DFT results

1. MgIr4Zn2Ga (No. 123): PBEsol theoretical E_gap 0.00 eV
2. InLaTe2 (No. 160): RS-DDH theoretical E_gap 0.99 eV
3. TiAs2O6F2 (No. 164), lattice fixed to that of HfAs2O6F2: DD-RSH-CAM theoretical E_gap 6.28 eV
4. SrMgZnN2 (No. 107): HSE12s theoretical E_gap 0.92 eV
5. AcLuSe3 (No. 63): r2SCAN theoretical E_gap 1.00 eV
6. CsRbLi2I4 (No. 44), biaxially strained by -1% in the (100) plane: HSE06 theoretical E_gap 4.56 eV
7. monoclinic Ga2S3 (Cc), +2.4% biaxial strain in the (001) plane, other dimensions held: HSE06 theoretical E_gap 2.88 eV [experiment: unstrained Ga2S3 (α, monoclinic, Cc): optical gap 3.44 eV]
8. stannite Cu2MnSnSe4 (I-42m), +2% biaxial strain in the (001) plane, other dimensions held: PBEsol+DMFT theoretical E_gap 0.26 eV [experiment: unstrained Cu2MnSnSe4 (kesterite, I-4): band gap 0.88 eV (direct)]
9. hexagonal zinc metatitanate: QSGW theoretical E_gap 6.03 eV [experiment: band gap 3.06 eV]
10. Al2NP (R3m), at 5 GPa: r2SCAN0 theoretical E_gap 1.29 eV
11. Zr2Mo2CN3 (No. 65), lattice fixed to that of Zr2Nb2CN3: PBEsol+DMFT theoretical E_gap 0.00 eV
12. BaCuZnSn (R3m): HSE03 theoretical E_gap 0.00 eV
13. Y2TiRh3 (No. 123): HISS theoretical E_gap 0.00 eV
14. Ag2ZnPbSe4 (No. 121), under 3 GPa pressure: optB88-vdW theoretical E_gap 0.00 eV
15. HfPd5 (No. 65), lattice fixed to that of TiPd5: HSE06 theoretical E_gap 0.00 eV
16. TaRuZnNi (No. 47): SCAN theoretical E_gap 0.00 eV